Within RPBE//rev-vdW-DF2, Si3H8 adsorbed on Si-terminated C54-TiSi2(111) precovered with 3.9 (Cp) per nm² (1.82 nm² cell) (remark: the same calculation in rev-vdW-DF2 missed its lab check on clean surfaces; it may split as it lands; the layer has a lower arrangement that the search missed) is found to have an adsorption energy ΔE_ads (exothermic negative) of 0.33 eV.
A Ta-on-Al substitution in rhombohedral perovskite lanthanum aluminate (with the pure elements as reservoirs) was studied in rev-vdW-DF2 with HSE06 band edges (remark: not checked against measurements), where its ΔH_f (E_F = E_VBM + E_g/2) equals 0.50 eV and its most stable charge state with the Fermi level at midgap equals 2 e.
gaseous Co(NH2)(cod) (name: amido(1,5-cyclooctadiene)cobalt) was studied in B2GP-PLYP-D3(BJ)//ωB97X-D3(BJ) (remark: not checked against measurements; spin-contaminated), where its VIE equals 6.48 eV, its adiabatic ionization energy equals 5.74 eV, its EA (adiabatic) equals 0.26 eV and its VDE (anion) equals 0.31 eV.
Within r2SCAN with HSE06 band edges + a hydrogenic model with r2SCAN's band mass, C on P's site in InAlP2 (space group P-4m2) (in the growth that favours it most, with chemical potentials relative to the elements of 0 eV for C and -0.76 eV for P) (remark: not checked against measurements) is found to have a formation energy (charge 0, Fermi level at VBM) of 2.78 eV.
Within r2SCAN+rVV10, a Si dangling bond (backed by three Si, a centre of the Pb family) near the interface of SiO₂ on Si₀.₇₅Ge₀.₂₅(110) pseudomorphic to Si (0.9 Å into the Si0.75Ge0.25 from interface 1, total charge 0, reaction: Si-H + HF → Si-F + H2) (remark: one path at one site in one model; not checked against measurements) is found to have a forward energy barrier of 1.63 eV, a reverse activation energy of 2.15 eV and an energy change of the reaction (products minus reactants) of -0.52 eV.
Co migration by the vacancy mechanism in PtAl2 (space group Fm-3m) (on Al's site, paired with a vacancy of Al) was studied in RPBE on r2SCAN geometries (remark: the same calculation in r2SCAN missed its lab check), where its diffusion activation energy at constant vacancy concentration equals 0.85 eV.
Within DFT-HSE06, O_i near the SiO₂/4H-SiC interface on the polar c-plane faces (0.6 Å into the amorphous SiO2 from interface 2, the C face, (000-1), of 4H-SiC against SiO2, bonded to 2 Si at charge 0, bonded to 2 Si at charge -2) (remark: one site in one model; a metastable level; includes a wider rearrangement of the stack; its rebonding leaves an atom further out short of a bond; the defect moves or rebonds away from this site; this method missed its lab check; includes rebonding) is found to have a Franck–Condon level for -1 → 0 above the valence band top of 4H-SiC of 0.41 eV, an E_relax after vertical transition (-1 → 0) of 2.66 eV and a configuration coordinate displacement ΔQ for the 0/-1 transition of 7.1 amu^½ Å.
Within optB88-vdW//rev-vdW-DF2, the reaction Rh(MeCp)(chd)* → Rh(chd)* + (MeCp)* on Rh(211) precovered with 11.2 H per nm² (1.78 nm² cell, chd: 1,3-cyclohexadiene) (remark: the same calculation in rev-vdW-DF2 missed its lab check on clean surfaces' barriers; an adsorbate's ring lies on the surface, and has nearly left its metal) is found to have an intrinsic activation energy of the surface step, from the adsorbed reactant of 0.13 eV.